DFT results

r2SCAN run on PbSiGe3O9 in P-6c2 (remark: doubtful: the cell and its end members may not have kept one structure) finished: energy of mixing ΔE_mix (reference states: PbSi4O9 and PbGe4O9, both in space group P-6c2) = 41.19 meV/atom